Relaxed structures from a DFT study of a Si vacancy near the interface of SiO2 on the polar faces of 4H-SiC (model 3)

They can include metastable forms and reference structures, such as a clean host or a free molecule. Learned potentials proposed many of the starting structures, and made any amorphous part.

A periodic cell (C91H8O62Si118, charge +2), relaxed in r2SCAN:
279
Lattice="11.0972 0 0 -0.4268 11.089 0 -0.2774 0.1456 26.3739" pbc="T T T"
C 4.118 4.479 0.605
C 3.268 7.466 0.592
C 0.031 0.039 0.75
C 8.027 0.772 0.67
C 5.022 1.508 0.701
C 10.124 2.996 0.733
C 7.131 3.747 0.677
C 5.502 9.626 0.679
C 1.953 2.168 0.761
C 1.151 5.204 0.754
C 9.293 5.946 0.799
C 6.306 6.688 0.763
C 0.325 8.152 0.794
C 8.503 8.965 0.815
C 2.406 10.393 0.842
Si 3.712 2.738 1.229
Si 9.764 1.247 1.265
Si 6.733 2.01 1.293
Si 0.719 3.483 1.337
Si 8.841 4.222 1.315
Si 5.842 4.96 1.295
Si 2.865 5.723 1.263
Si 8.024 7.187 1.33
Si 5.004 7.919 1.293
Si 4.182 10.863 1.27
Si -0.11 6.435 1.369
Si 2.022 8.637 1.366
Si 10.222 9.43 1.393
Si 7.167 10.166 1.357
Si 1.616 0.526 1.616
C 9.719 1.263 3.211
C 6.719 2 3.203
C 3.72 2.744 3.179
C 0.736 3.485 3.243
C 8.844 4.215 3.227
C 5.857 4.955 3.203
C 2.885 5.709 3.192
C 8.014 7.199 3.226
C 5.005 7.912 3.205
C 7.16 10.143 3.24
C 4.16 10.865 3.2
C -0.104 6.435 3.265
C 2.032 8.643 3.263
C 10.171 9.409 3.281
C 1.606 0.526 3.412
Si 6.292 0.273 3.824
Si 8.425 2.492 3.829
Si 5.437 3.234 3.813
Si 2.45 3.984 3.828
Si 7.573 5.462 3.824
Si 4.587 6.184 3.84
Si 6.718 8.41 3.833
Si 3.736 9.14 3.849
Si 3.336 1.028 3.875
Si 0.305 1.777 3.9
Si 10.547 4.715 3.873
Si 1.608 6.921 3.871
Si 9.724 7.681 3.87
Si 0.763 9.867 3.935
Si 8.875 10.634 3.861
C 6.289 0.255 5.744
C 2.45 3.981 5.743
C 7.579 5.476 5.726
C 6.719 8.406 5.735
C 3.325 1.026 5.771
C 0.311 1.775 5.787
C 8.412 2.498 5.781
C 5.45 3.229 5.766
C 10.532 4.715 5.798
C 4.609 6.169 5.769
C 1.613 6.921 5.775
C 9.723 7.685 5.77
C 3.736 9.136 5.753
C 0.761 9.885 5.817
C 8.864 10.635 5.763
Si 6.707 1.961 6.304
Si 7.158 10.117 6.346
Si 1.603 0.538 6.394
Si 9.711 1.27 6.37
Si 3.727 2.756 6.358
Si 0.739 3.499 6.39
Si 8.803 4.245 6.39
Si 5.92 4.952 6.38
Si 2.895 5.693 6.384
Si -0.101 6.448 6.389
Si 8.014 7.2 6.354
Si 5.017 7.906 6.363
Si 2.035 8.644 6.405
Si 10.146 9.405 6.403
Si 4.151 10.856 6.359
C 9.678 1.302 8.245
C 3.756 2.768 8.239
C 8.025 7.222 8.247
C 7.141 10.12 8.236
C 4.155 10.852 8.242
C 1.596 0.557 8.293
C 0.718 3.517 8.283
C 8.646 4.252 8.332
C 6.066 4.868 8.331
C 2.928 5.691 8.278
C -0.088 6.458 8.284
C 5.015 7.897 8.256
C 2.036 8.655 8.299
C 10.147 9.427 8.3
Si 8.017 0.719 8.836
Si 10.982 0.061 8.938
Si 4.934 1.472 8.854
Si 2.019 2.281 8.93
Si 10.083 3.017 8.91
Si 4.212 4.462 8.927
Si 1.195 5.23 8.928
Si 9.299 6.033 8.913
Si 6.349 6.747 8.897
Si 3.31 7.42 8.933
Si 8.458 8.927 8.926
Si 5.44 9.629 8.883
Si 2.436 10.387 8.919
C 7.27 4.208 8.988
Si 0.328 8.196 8.956
C 7.189 3.876 10.456
C 7.993 0.802 10.682
C 5.005 1.557 10.702
C 10.978 0.084 10.838
C 2.048 2.302 10.825
C 10.153 3.008 10.763
C 4.143 4.501 10.794
C 1.178 5.257 10.822
C 9.329 6.026 10.774
C 6.324 6.753 10.751
C 3.3 7.444 10.837
C 8.454 8.931 10.83
C 5.44 9.663 10.757
C 2.457 10.424 10.803
C 0.338 8.231 10.87
Si 6.728 2.075 11.18
Si 8.909 4.284 11.289
Si 5.858 5.029 11.286
Si 1.606 0.575 11.448
Si 9.669 1.314 11.426
Si 0.747 3.534 11.426
Si 5.016 7.941 11.404
Si 7.144 10.155 11.38
Si 4.175 10.902 11.382
Si 3.758 2.798 11.473
Si 2.869 5.721 11.496
Si -0.072 6.506 11.486
Si 8.027 7.19 11.464
Si 2.052 8.716 11.501
Si 10.15 9.458 11.53
C 6.726 2.072 12.988
C 8.897 4.289 13.098
C 5.87 5.015 13.09
C 7.141 10.152 13.241
C 1.606 0.614 13.32
C 9.605 1.328 13.336
C 0.708 3.543 13.294
C 5.031 7.913 13.265
C 4.199 10.925 13.252
C 3.799 2.803 13.436
C 2.873 5.7 13.444
C -0.056 6.515 13.397
C 8.03 7.145 13.377
C 2.085 8.754 13.421
C 10.154 9.489 13.482
Si 6.335 0.395 13.723
Si 0.238 1.82 13.847
Si 8.282 2.688 13.827
Si 3.362 1.049 13.921
Si 5.652 3.333 13.859
Si 10.509 4.785 13.89
Si 7.538 5.295 13.877
Si 4.644 6.167 13.868
Si 6.739 8.393 13.853
Si 9.721 7.714 14.037
Si 3.857 9.198 13.959
Si 8.776 10.693 14.001
Si 2.389 3.938 14.052
Si 1.663 7.03 14.053
Si 0.809 10.02 14.078
C 7.16 3.74 15.075
O 6.485 0.673 15.324
O 3.43 0.854 15.535
O 0.081 1.885 15.453
O 10.16 4.824 15.504
O 4.908 5.951 15.464
H 9.706 7.684 15.518
O 6.7 8.308 15.471
O 4.219 9.195 15.579
O 8.443 10.717 15.622
O 2.051 3.642 15.669
O 1.807 7.258 15.672
O 1.015 10.267 15.712
H 7.162 3.72 16.161
Si 7.523 0.09 16.434
Si 1.008 2.66 16.529
Si 5.533 8.797 16.493
Si 2.409 0.18 16.605
Si 10.495 4.9 17.097
Si 4.729 6.069 17.071
Si 1.876 6.772 17.225
O 6.253 10.039 17.238
O 1.708 1.461 17.332
O 7.905 1.262 17.449
O 0.584 5.895 17.419
O 3.186 5.871 17.442
O -0.004 3.45 17.505
O 5.194 7.575 17.488
O 5.537 4.899 17.806
O 2.734 10.533 17.808
O 9.32 5.511 18.023
O 1.845 7.837 18.432
Si 7.612 1.692 18.965
O 7.05 3.204 19.021
Si 5.732 4.12 19.216
O 10.518 7.644 19.418
Si 2.594 10.533 19.429
Si 9.624 6.275 19.457
O 4.47 3.185 19.607
O 6.545 0.69 19.678
Si 0.916 8.218 19.725
O 9.011 1.615 19.776
O 1.167 9.829 19.827
O 3.845 9.615 19.913
O 3.079 0.944 20.05
O 8.177 6.68 20.025
O 10.422 5.168 20.349
O 5.975 5.227 20.364
O 5.884 7.877 20.52
Si 3.858 2.19 20.747
Si 6.773 6.56 20.807
Si 4.781 8.941 21.049
O 1.359 7.622 21.175
Si 6.289 0.608 21.293
Si 9.066 1.687 21.386
O 5.043 1.563 21.659
O 2.931 3.054 21.743
O 9.427 3.181 21.837
Si 10.363 4.492 21.817
O 5.583 10.171 21.756
O 10.133 0.647 22
O 7.617 1.232 21.981
O 2.811 5.701 22.097
O 3.813 8.142 22.059
Si 2.473 7.275 22.297
O 0.703 4.147 22.441
O 7.11 6.396 22.389
Si 2.304 4.253 22.614
O 9.649 5.564 22.774
O 8.74 9.621 23.259
Si 8.265 5.992 23.434
Si 9.502 11.043 23.435
O 2.014 7.582 23.864
O -0.127 11.005 24.115
O 2.707 4.179 24.205
O 8.673 7.262 24.335
Si 8.062 8.725 24.422
O 9.036 0.813 24.47
O 7.782 4.899 24.502
O 6.454 8.6 24.534
O 5.283 4.121 24.614
O 7.143 2.415 24.67
O 3.954 9.102 24.698
O 5.956 11.09 24.674
O 4.085 6.396 24.771
Si 3.165 7.717 25.044
Si 3.915 4.81 25.098
Si 7.596 0.974 25.18
Si 6.765 3.867 25.186
Si 5.384 9.657 25.186
Si 0.819 0.38 25.557
O 1.361 1.954 25.717
O 8.542 9.429 25.796
O 1.738 10.531 25.795
H 4.751 1.639 25.975
H 9.883 3.169 26.008
H 0.822 5.343 26.028
H 6.044 6.831 26.041
H 9.054 6.103 26.082
H 0.046 8.299 26.069

A periodic cell (C91H8O62Si118, charge +2), relaxed in r2SCAN:
279
Lattice="11.0972 0 0 -0.4268 11.089 0 -0.2774 0.1456 26.3739" pbc="T T T"
C 4.109 4.507 0.605
C 3.259 7.496 0.586
C 0.027 0.064 0.749
C 8.018 0.8 0.674
C 5.016 1.539 0.702
C 10.114 3.025 0.734
C 7.123 3.777 0.678
C 1.138 5.232 0.746
C 5.494 9.658 0.677
C 1.945 2.196 0.76
C 9.281 5.98 0.798
C 6.297 6.721 0.764
C 0.318 8.181 0.794
C 8.493 8.992 0.826
C 2.405 10.423 0.848
Si 3.704 2.767 1.228
Si 9.759 1.272 1.263
Si 6.726 2.041 1.299
Si 0.71 3.511 1.333
Si 8.832 4.255 1.315
Si 5.834 4.992 1.289
Si 2.852 5.752 1.251
Si 8.012 7.214 1.342
Si 4.994 7.955 1.288
Si 4.18 10.897 1.278
Si -0.121 6.465 1.365
Si 2.016 8.668 1.365
Si 10.215 9.457 1.396
Si 7.157 10.198 1.364
Si 1.611 0.554 1.617
C 9.719 1.285 3.2
C 6.714 2.04 3.207
C 3.712 2.776 3.177
C 0.727 3.512 3.24
C 8.835 4.248 3.226
C 5.842 4.995 3.2
C 2.866 5.742 3.18
C 7.998 7.224 3.243
C 4.994 7.957 3.2
C 7.149 10.18 3.25
C 4.163 10.905 3.209
C -0.116 6.463 3.261
C 2.026 8.677 3.263
C 10.164 9.434 3.283
C 1.604 0.554 3.413
Si 8.431 2.515 3.825
Si 5.427 3.273 3.811
Si 2.441 4.014 3.82
Si 7.557 5.482 3.828
Si 4.563 6.233 3.807
Si 6.707 8.448 3.841
Si 6.293 0.323 3.857
Si 3.333 1.059 3.88
Si 0.3 1.801 3.898
Si 10.539 4.743 3.87
Si 1.591 6.957 3.864
Si 9.713 7.706 3.873
Si 3.727 9.187 3.853
Si 0.754 9.896 3.937
Si 8.869 10.661 3.863
C 8.441 2.507 5.729
C 2.445 4.012 5.736
C 4.555 6.245 5.734
C 6.707 8.443 5.745
C 6.304 0.34 5.782
C 3.324 1.061 5.774
C 0.316 1.792 5.785
C 5.439 3.283 5.765
C 10.526 4.735 5.796
C 7.553 5.478 5.776
C 1.583 6.962 5.766
C 9.704 7.699 5.771
C 3.726 9.2 5.759
C 0.75 9.911 5.817
C 8.864 10.65 5.763
Si 5.825 5.028 6.285
Si 1.607 0.559 6.397
Si 9.719 1.277 6.372
Si 6.757 2.074 6.383
Si 3.725 2.785 6.359
Si 0.739 3.515 6.38
Si 8.813 4.207 6.389
Si 2.851 5.736 6.358
Si -0.124 6.465 6.392
Si 7.997 7.217 6.356
Si 4.996 7.97 6.353
Si 2.026 8.682 6.404
Si 10.136 9.417 6.406
Si 7.154 10.166 6.364
Si 4.171 10.921 6.386
C 3.763 2.801 8.241
C 7.986 7.17 8.24
C 4.983 7.953 8.243
C 1.619 0.56 8.296
C 9.739 1.256 8.255
C 6.836 2.216 8.325
C 0.75 3.514 8.274
C 8.678 4.124 8.33
C 2.857 5.748 8.251
C -0.137 6.442 8.286
C 2.023 8.685 8.297
C 10.139 9.404 8.302
C 7.155 10.149 8.256
C 4.194 10.938 8.271
Si 6.274 6.773 8.848
Si 8.066 0.76 8.89
Si 5.047 1.59 8.906
Si 2.043 2.281 8.931
Si 10.169 2.943 8.904
Si 4.071 4.515 8.882
Si 1.155 5.234 8.923
Si 9.247 5.933 8.916
Si 3.284 7.458 8.922
Si 8.443 8.909 8.931
Si 5.449 9.678 8.891
Si 2.471 10.417 8.923
Si -0.514 11.124 8.939
C 7.492 3.429 8.985
Si 0.313 8.181 8.954
C 7.246 3.663 10.454
C 8.029 0.734 10.739
C 4.166 4.477 10.738
C 6.325 6.682 10.697
C 5.001 1.52 10.763
C 2.062 2.279 10.826
C 10.179 2.962 10.759
C 1.188 5.229 10.813
C 9.33 5.97 10.776
C 3.301 7.426 10.821
C 8.462 8.881 10.833
C 5.454 9.632 10.766
C 2.465 10.399 10.809
C -0.528 11.136 10.846
C 0.342 8.196 10.869
Si 5.906 4.946 11.214
Si 6.734 1.974 11.259
Si 8.922 4.23 11.287
Si 0.763 3.502 11.428
Si 8.038 7.14 11.44
Si 5.021 7.901 11.384
Si 7.165 10.109 11.402
Si 4.177 10.871 11.4
Si 1.619 0.546 11.453
Si 9.687 1.268 11.456
Si 3.774 2.76 11.473
Si 2.882 5.703 11.475
Si -0.069 6.47 11.482
Si 2.054 8.693 11.496
Si 10.16 9.421 11.533
C 5.899 4.945 13.03
C 6.741 1.991 13.057
C 8.913 4.23 13.096
C 5.049 7.857 13.246
C 1.623 0.58 13.326
C 0.723 3.505 13.295
C 7.156 10.094 13.264
C 4.209 10.872 13.271
C 9.629 1.284 13.367
C 3.811 2.774 13.433
C 2.89 5.661 13.416
C -0.046 6.47 13.394
C 8.036 7.091 13.352
C 2.097 8.715 13.413
C 10.169 9.445 13.488
Si 6.343 0.323 13.768
Si 4.668 6.106 13.827
Si 6.754 8.336 13.848
Si 3.379 1.012 13.923
Si 0.258 1.783 13.862
Si 8.299 2.639 13.854
Si 5.668 3.285 13.861
Si 10.519 4.739 13.889
Si 7.552 5.245 13.853
Si 2.405 3.903 14.045
Si 1.678 6.992 14.036
Si 9.728 7.666 14.027
Si 3.87 9.145 13.958
Si 8.792 10.643 14.02
Si 0.827 9.983 14.081
C 7.167 3.724 15.078
O 6.481 0.577 15.372
O 4.919 5.871 15.426
O 3.45 0.839 15.539
O 0.11 1.863 15.468
O 10.162 4.773 15.502
H 9.69 7.625 15.506
O 6.715 8.227 15.466
O 4.244 9.13 15.576
O 8.463 10.656 15.643
O 2.076 3.624 15.666
O 1.841 7.228 15.651
O 1.044 10.239 15.715
H 7.162 3.726 16.163
Si 1.042 2.643 16.536
Si 5.554 8.72 16.491
Si 7.115 11.097 16.464
Si 2.433 0.159 16.607
Si 4.727 5.992 17.034
Si 10.506 4.874 17.091
Si 1.891 6.743 17.205
O 1.738 1.441 17.34
O 6.288 9.939 17.262
O 3.181 5.81 17.409
O 0.569 5.909 17.382
O 7.919 1.188 17.471
O 0.041 3.444 17.515
O 5.2 7.488 17.469
O 5.524 4.818 17.773
O 2.766 10.516 17.808
O 9.331 5.471 18.027
O 1.879 7.799 18.422
Si 7.616 1.651 18.974
O 7.05 3.162 19.009
Si 5.736 4.082 19.202
Si 9.639 6.255 19.448
O 10.54 7.62 19.395
Si 2.608 10.515 19.428
O 4.475 3.159 19.625
O 6.548 0.657 19.695
Si 0.937 8.194 19.704
O 9.012 1.6 19.789
O 1.179 9.806 19.8
O 3.855 9.599 19.925
O 8.195 6.674 20.012
O 3.08 0.923 20.059
O 5.992 5.216 20.32
O 10.435 5.16 20.357
O 5.896 7.864 20.509
Si 3.859 2.166 20.763
Si 6.785 6.545 20.784
Si 4.795 8.92 21.053
O 1.375 7.612 21.161
Si 6.292 0.585 21.31
Si 9.06 1.691 21.397
O 5.04 1.533 21.675
O 2.934 3.035 21.759
O 9.404 3.193 21.839
Si 10.363 4.487 21.826
O 5.593 10.146 21.773
O 10.14 0.668 22.017
O 7.616 1.222 21.994
O 2.801 5.685 22.1
O 3.831 8.112 22.06
Si 2.478 7.263 22.293
O 0.699 4.12 22.448
O 7.115 6.37 22.367
Si 2.3 4.238 22.622
O 9.663 5.569 22.783
O 8.73 9.646 23.268
Si 8.268 5.998 23.426
Si 9.5 11.062 23.449
O 2.012 7.593 23.854
O -0.129 11.015 24.124
O 2.705 4.183 24.213
O 8.662 7.281 24.314
Si 8.052 8.742 24.424
O 9.036 0.835 24.485
O 7.786 4.917 24.506
O 6.444 8.62 24.538
O 5.281 4.147 24.614
O 7.138 2.438 24.671
O 3.948 9.125 24.692
O 5.955 11.112 24.67
O 4.077 6.416 24.77
Si 3.159 7.74 25.037
Si 3.911 4.83 25.098
Si 7.59 0.998 25.184
Si 6.761 3.891 25.187
Si 5.377 9.683 25.185
Si 0.818 0.402 25.561
O 1.353 1.979 25.716
O 8.532 9.437 25.803
O 1.743 10.562 25.799
H 4.746 1.667 25.976
H 9.869 3.201 26.008
H 0.804 5.369 26.021
H 6.042 6.868 26.042
H 9.033 6.144 26.081
H 0.04 8.331 26.069

A periodic cell (C91H8O62Si118, charge +1, net moment 1 μB), relaxed in r2SCAN:
279
Lattice="11.0972 0 0 -0.4268 11.089 0 -0.2774 0.1456 26.3739" pbc="T T T"
C 4.137 4.499 0.607
C 3.285 7.488 0.59
C 0.047 0.059 0.749
C 8.042 0.791 0.676
C 5.044 1.529 0.705
C 10.14 3.018 0.73
C 7.148 3.768 0.679
C 1.169 5.227 0.746
C 5.518 9.647 0.682
C 1.97 2.188 0.75
C 9.308 5.973 0.796
C 6.323 6.711 0.767
C 0.344 8.18 0.79
C 8.517 8.984 0.829
C 2.427 10.417 0.843
Si 3.729 2.756 1.229
Si 9.78 1.269 1.272
Si 6.753 2.032 1.31
Si 0.739 3.503 1.329
Si 8.859 4.248 1.315
Si 5.863 4.984 1.304
Si 2.883 5.744 1.263
Si 8.038 7.206 1.35
Si 5.021 7.942 1.302
Si 4.203 10.888 1.285
Si -0.092 6.463 1.361
Si 2.042 8.663 1.368
Si 10.238 9.452 1.4
Si 7.18 10.189 1.372
Si 1.635 0.548 1.616
C 9.737 1.285 3.211
C 6.744 2.03 3.211
C 3.736 2.762 3.164
C 0.76 3.503 3.229
C 8.87 4.243 3.221
C 5.879 4.98 3.206
C 2.906 5.733 3.183
C 8.027 7.215 3.245
C 5.023 7.938 3.209
C 4.186 10.892 3.209
C -0.081 6.465 3.252
C 2.055 8.672 3.26
C 10.187 9.431 3.283
C 7.173 10.17 3.252
C 1.625 0.547 3.409
Si 8.45 2.523 3.842
Si 5.447 3.257 3.821
Si 2.475 4.004 3.82
Si 10.581 4.742 3.847
Si 7.593 5.471 3.845
Si 4.607 6.21 3.846
Si 6.315 0.313 3.865
Si 3.355 1.049 3.882
Si 0.324 1.796 3.9
Si 1.632 6.949 3.863
Si 9.74 7.703 3.874
Si 6.733 8.438 3.853
Si 3.759 9.17 3.863
Si 0.78 9.889 3.939
Si 8.889 10.657 3.87
C 5.444 3.254 5.72
C 2.479 4.002 5.725
C 6.317 0.326 5.779
C 3.336 1.042 5.771
C 0.329 1.793 5.784
C 8.447 2.537 5.781
C 10.603 4.751 5.76
C 7.603 5.466 5.782
C 4.625 6.196 5.763
C 1.639 6.955 5.758
C 9.734 7.699 5.769
C 6.735 8.435 5.75
C 3.761 9.171 5.763
C 0.772 9.901 5.816
C 8.877 10.655 5.766
Si 8.917 4.26 6.348
Si 1.618 0.552 6.399
Si 9.723 1.288 6.376
Si 6.72 2.07 6.403
Si 3.743 2.768 6.366
Si 0.786 3.515 6.367
Si 5.893 4.939 6.401
Si 2.909 5.718 6.375
Si -0.065 6.484 6.371
Si 8.02 7.21 6.363
Si 5.033 7.926 6.381
Si 2.059 8.674 6.407
Si 10.153 9.423 6.405
Si 7.163 10.163 6.378
Si 4.182 10.896 6.389
C 9.693 1.317 8.246
C 3.708 2.76 8.247
C 8.017 7.18 8.241
C 1.594 0.552 8.294
C 6.681 2.19 8.316
C 0.774 3.53 8.254
C 5.935 4.815 8.319
C 2.899 5.719 8.263
C -0.059 6.486 8.259
C 5.035 7.889 8.267
C 2.045 8.673 8.297
C 10.138 9.429 8.298
C 7.148 10.175 8.263
C 4.164 10.881 8.268
Si 10.199 3.005 8.848
Si 10.981 0.068 8.935
Si 7.977 0.85 8.879
Si 4.971 1.536 8.886
Si 2.031 2.271 8.922
Si 4.139 4.458 8.901
Si 1.203 5.247 8.911
Si 9.354 6.039 8.864
Si 6.327 6.635 8.887
Si 3.316 7.43 8.926
Si 0.338 8.216 8.948
Si 8.439 8.932 8.928
Si 5.445 9.641 8.891
Si 2.454 10.4 8.92
C 6.738 3.624 8.963
C 7.06 3.722 10.484
C 7.98 0.768 10.735
C 10.119 3.003 10.701
C 9.3 5.974 10.72
C 6.303 6.703 10.749
C 10.96 0.067 10.836
C 4.95 1.52 10.757
C 2.015 2.286 10.822
C 4.105 4.479 10.781
C 1.16 5.244 10.802
C 3.284 7.428 10.831
C 8.438 8.901 10.83
C 5.425 9.643 10.771
C 2.431 10.401 10.81
C 0.318 8.208 10.86
Si 8.811 4.234 11.204
Si 6.678 2.011 11.253
Si 5.836 4.971 11.276
Si 1.585 0.556 11.444
Si 9.638 1.291 11.414
Si 0.716 3.523 11.4
Si 8 7.155 11.427
Si 5.007 7.913 11.394
Si 7.134 10.134 11.389
Si 4.146 10.881 11.398
Si 3.731 2.772 11.479
Si 2.852 5.7 11.48
Si -0.099 6.474 11.456
Si 2.034 8.694 11.495
Si 10.131 9.437 11.519
C 8.848 4.247 13.038
C 6.687 2.006 13.06
C 5.833 4.975 13.09
C 1.584 0.589 13.32
C 9.589 1.307 13.331
C 0.671 3.518 13.273
C 8.011 7.106 13.346
C 5.01 7.877 13.263
C 7.12 10.111 13.258
C 4.169 10.882 13.277
C 3.763 2.781 13.449
C 2.842 5.675 13.431
C -0.09 6.483 13.37
C 2.06 8.723 13.421
C 10.134 9.462 13.475
Si 6.303 0.34 13.764
Si 0.214 1.794 13.834
Si 8.254 2.658 13.822
Si 10.459 4.752 13.847
Si 7.51 5.26 13.846
Si 6.721 8.35 13.843
Si 3.338 1.023 13.925
Si 5.623 3.301 13.879
Si 4.615 6.131 13.856
Si 2.355 3.915 14.038
Si 1.632 6.998 14.032
Si 9.694 7.683 14.011
Si 3.835 9.159 13.966
Si 8.756 10.665 13.995
Si 0.787 9.994 14.072
C 7.155 3.733 15.077
O 6.441 0.584 15.374
O 0.06 1.86 15.443
O 3.4 0.844 15.546
O 10.119 4.801 15.472
O 4.857 5.914 15.46
H 9.679 7.645 15.493
O 6.689 8.243 15.466
O 4.21 9.144 15.592
O 8.438 10.687 15.625
O 2.008 3.635 15.661
O 1.777 7.224 15.658
O 0.993 10.244 15.714
H 7.172 3.73 16.163
Si 7.09 11.114 16.45
Si 0.976 2.644 16.516
Si 5.531 8.738 16.491
Si 2.376 0.168 16.603
Si 10.457 4.883 17.062
Si 4.689 6.027 17.062
Si 1.843 6.746 17.208
O 1.672 1.449 17.334
O 6.275 9.955 17.262
O 3.147 5.841 17.448
O 0.54 5.884 17.404
O 7.899 1.202 17.465
O -0.042 3.437 17.486
O 5.18 7.52 17.492
O 5.491 4.85 17.798
O 2.704 10.528 17.814
O 9.291 5.491 18.009
O 1.821 7.815 18.419
Si 7.6 1.666 18.966
O 7.031 3.176 19.007
Si 5.714 4.092 19.209
Si 9.613 6.248 19.44
O 10.507 7.62 19.421
Si 2.578 10.517 19.432
O 4.459 3.157 19.628
O 6.533 0.673 19.691
Si 0.907 8.192 19.72
O 8.996 1.61 19.785
O 1.158 9.803 19.835
O 3.839 9.607 19.911
O 8.171 6.658 20.021
O 3.059 0.923 20.071
O 10.413 5.14 20.334
O 5.968 5.207 20.348
O 5.876 7.86 20.509
Si 3.844 2.167 20.767
Si 6.764 6.541 20.796
Si 4.779 8.927 21.04
O 1.357 7.597 21.171
Si 6.282 0.592 21.305
Si 9.056 1.684 21.393
O 5.029 1.535 21.677
O 2.923 3.037 21.764
O 9.42 3.177 21.847
Si 10.359 4.487 21.812
O 5.584 10.15 21.757
O 10.132 0.651 22.004
O 7.609 1.223 21.99
O 2.813 5.691 22.1
O 3.811 8.131 22.051
Si 2.473 7.266 22.299
O 0.699 4.15 22.444
O 7.097 6.38 22.379
Si 2.302 4.248 22.628
O 9.644 5.572 22.753
O 8.751 9.632 23.268
Si 8.261 5.996 23.423
Si 9.511 11.054 23.445
O 2.023 7.588 23.865
O -0.115 11.02 24.116
O 2.715 4.188 24.215
O 8.673 7.271 24.313
Si 8.069 8.735 24.428
O 9.045 0.827 24.475
O 7.792 4.907 24.498
O 6.461 8.615 24.535
O 5.294 4.134 24.612
O 7.153 2.428 24.671
O 3.967 9.116 24.692
O 5.97 11.103 24.674
O 4.095 6.409 24.764
Si 3.179 7.732 25.046
Si 3.929 4.824 25.104
Si 7.606 0.99 25.191
Si 6.774 3.88 25.193
Si 5.394 9.674 25.194
Si 0.834 0.398 25.56
O 1.371 1.974 25.706
O 8.552 9.428 25.803
O 1.76 10.558 25.793
H 4.78 1.655 25.98
H 9.894 3.186 26.005
H 0.843 5.367 26.02
H 6.066 6.857 26.045
H 9.057 6.139 26.08
H 0.066 8.336 26.065
